{"compound": "zirconium ruthenium carbide (ZrRu3C)", "space_group": "Pm-3m", "system": "substitutional molybdenum impurity at the zirconium site, 1 of 8 replaced", "method": "DFT-r2SCAN", "electronic DOS in a window of about ±0.4 eV centered on the Fermi energy [states/eV per atom]": 0.360}
{"compound": "intermetallic Ag8In3", "space_group": "C2/m", "method": "DFT-PBEsol", "electronic DOS in a window of about ±0.4 eV centered on the Fermi energy [states/eV per atom]": 0.270}
{"compound": "hafnium vanadium phosphide (HfV6P4)", "space_group": "P-6m2", "system": "neutral hafnium on the vanadium site (4-fold site), 33-atom simulation cell", "method": "DFT-PBEsol", "electronic DOS in a window of about ±0.4 eV centered on the Fermi energy [states/eV per atom]": 0.821}
{"compound": "rhodium bismuth selenide (Rh3Bi2Se2)", "space_group": "C2/m", "system": "substitutional phosphorus impurity at the selenium site, 1 of 8 replaced", "method": "DFT-r2SCAN", "electronic DOS in a window of about ±0.4 eV centered on the Fermi energy [states/eV per atom]": 0.472}
{"compound": "rock-salt InAs", "space_group": "Fm-3m", "system": "neutral Au interstitial, 32-atom cell", "method": "MS1", "electronic DOS in a window of about ±0.4 eV centered on the Fermi energy [states/eV per atom]": 0.463}
{"compound": "hafnium cobalt selenide (Hf6CoSe2)", "space_group": "P31m", "method": "r2SCAN+rVV10", "electronic DOS in a window of about ±0.4 eV centered on the Fermi energy [states/eV per atom]": 0.537}
{"compound": "hafnium titanium nickel silicide (Hf2TiNi4Si4)", "space_group": "Immm", "system": "substitutional cobalt impurity at the nickel site, 1 of 12 replaced", "method": "DFT-PBEsol", "electronic DOS in a window of about ±0.4 eV centered on the Fermi energy [states/eV per atom]": 0.435}
{"compound": "intermetallic Sr2Pt3PdAl4", "space_group": "P-4m2", "method": "DFT-HSE06", "electronic DOS in a window of about ±0.4 eV centered on the Fermi energy [states/eV per atom]": 0.394}
{"compound": "zirconium tantalum germanide (Zr2Ta3Ge4)", "space_group": "P21/c", "method": "optB86b-vdW", "electronic DOS in a window of about ±0.4 eV centered on the Fermi energy [states/eV per atom]": 0.372}
{"compound": "intermetallic IrCuIn4", "space_group": "Fmmm", "system": "substitutional silver impurity at the copper site, 1 of 4 replaced", "method": "DFT-HSE06", "electronic DOS in a window of about ±0.4 eV centered on the Fermi energy [states/eV per atom]": 0.419}
{"compound": "Cu2C3S3", "space_group": "P-1", "method": "MS-PBEl", "remark": "doubtful: the average over energy may be far from the value at the Fermi level itself, and can even change the other way", "electronic DOS in a window of about ±0.4 eV centered on the Fermi energy [states/eV per atom]": 0.189}
{"compound": "intermetallic PdCuZn2", "space_group": "Fm-3m", "system": "neutral palladium on the zinc site, 32-atom simulation cell", "method": "r2SCAN+rVV10+SOC", "electronic DOS in a window of about ±0.4 eV centered on the Fermi energy [states/eV per atom]": 0.321}
{"compound": "magnesium nickel phosphide (MgNi2P2)", "space_group": "I4/mmm", "method": "DFT-HSE06", "electronic DOS in a window of about ±0.4 eV centered on the Fermi energy [states/eV per atom]": 0.306}
{"compound": "gold tin antimonide (AuSn3Sb)", "space_group": "P21/c", "method": "DFT-HSE06", "electronic DOS in a window of about ±0.4 eV centered on the Fermi energy [states/eV per atom]": 0.335}
{"compound": "tantalum niobium molybdenum phosphide (Ta2Nb2MoP5)", "space_group": "P-6m2", "system": "substitutional bismuth impurity at the tantalum site, 1 of 6 replaced", "method": "r2SCAN-L", "electronic DOS in a window of about ±0.4 eV centered on the Fermi energy [states/eV per atom]": 0.371}
{"compound": "intermetallic Mn7Fe", "space_group": "Fm-3m", "system": "neutral vacant iron site, 32-atom simulation cell", "method": "DFT-PBEsol", "electronic DOS in a window of about ±0.4 eV centered on the Fermi energy [states/eV per atom]": 1.459, "maximum spin magnetic moment on a single atom [μ_B]": 1.112}
{"compound": "intermetallic Co7Ga", "space_group": "Fm-3m", "system": "substitutional lead impurity at the gallium site, 1 of 4 replaced", "method": "DFT (LDA)", "electronic DOS in a window of about ±0.4 eV centered on the Fermi energy [states/eV per atom]": 1.544, "spin polarization near the Fermi level [%]": -52.60, "net spin magnetisation per cell [μ_B]": 38.71, "maximum spin magnetic moment on a single atom [μ_B]": 1.494}
{"compound": "Mg14InGa", "space_group": "P4/mmm", "system": "Al substituting for Ga, 1 in 4", "method": "DFT-HSE06", "remark": "doubtful", "electronic DOS in a window of about ±0.4 eV centered on the Fermi energy [states/eV per atom]": 0.336}
{"compound": "tricobalt tetraselenide (Co3Se4)", "space_group": "I41/amd", "system": "substitutional antimony impurity at the selenium site, 1 of 16 replaced", "method": "DFT-HSE06", "remark": "doubtful: the cells may be in different spin or electronic states, so their differences needn't come from the stated change", "electronic DOS in a window of about ±0.4 eV centered on the Fermi energy [states/eV per atom]": 0.423}
{"compound": "Mn5Si3-type Zr5Si3", "method": "OFR2", "electronic DOS in a window of about ±0.4 eV centered on the Fermi energy [states/eV per atom]": 0.497}
{"compound": "chromium sulfide (Cr5S8)", "space_group": "C2/m", "system": "substitutional phosphorus impurity at the sulfur site (site 2 of 3), 1 of 16 replaced", "method": "DFT-r2SCAN", "remark": "not the ground state", "electronic DOS in a window of about ±0.4 eV centered on the Fermi energy [states/eV per atom]": 0.251, "spin polarization near the Fermi level [%]": 88.06, "net spin magnetisation per cell [μ_B]": 27, "maximum spin magnetic moment on a single atom [μ_B]": 2.956}
{"compound": "Ca4Ga2Al", "space_group": "R-3m", "system": "neutral Ga interstitial, 28-atom cell", "method": "SCAN+rVV10", "electronic DOS in a window of about ±0.4 eV centered on the Fermi energy [states/eV per atom]": 0.573}
{"compound": "zirconium germanide (Zr5Ge3)", "space_group": "P63/mcm", "method": "DFT-HSE06", "electronic DOS in a window of about ±0.4 eV centered on the Fermi energy [states/eV per atom]": 0.380}
{"compound": "intermetallic CaAu5", "space_group": "P6/mmm", "method": "DFT-HSE06", "remark": "doubtful", "electronic DOS in a window of about ±0.4 eV centered on the Fermi energy [states/eV per atom]": 0.319}